Compound & Space group & System & Theory & Theoretical lowest direct bandgap [eV] \\
\hline
AgGa2AsSe2 (100) surface & I-4m2, #119 & 10.0 Å film & HSE12 & 0.318 \\
Ge4C (110) surface & C2/m, #12 & 14.4 Å film & DFT-HSE06 & 0.514 \\
CaGeO3 & C2/c & (001) surface, 8.0 Å film & DFT-HSE06 & 3.739 \\
strontium trisulfide (010) surface & Aea2, #41 & 16.1 Å film & DFT-HSE06 & 2.274 \\
LaCN2F & - & (110)-cut slab, about 13 Å thick (on the ordered crystal's own axes), with Cl for the outermost F & HSEsol & 4.313 \\
AuPS2 & Pm & sheet, 2 layers & r2SCAN+D3(BJ) & 1.043 \\
orthorhombic barium metagermanate (100) surface & - & 4.6 Å film & DFT-HSE06 & 5.532 \\
beta-lithium alanate (001) surface & - & 13.0 Å film & HSEsol & 5.158 \\
Ba2SeTe & Pmmn & (100) surface, 11.9 Å film & GW (G0W0 from PBE) & 2.826 \\
LiYS2 (110) surface & I41/amd, #141 & 9.5 Å film & HISS & 3.099 \\
lutetium orthoniobate & C2/m, #12 & - & DFT-HSE06 & 5.449 \\
Zn2ZrF8 (001) surface & C2/m, #12 & 4.3 Å film & DFT-PBEsol & 4.910 \\